TiSi3O8 (P-3m1), ordered P3m1 structure with 20% unlike-atom pairs / r2SCAN (remark: doubtful: it includes the strain energy of another functional's geometry) / energy relative to the P3m1 order with 50% unlike pairs 14.93 meV/atom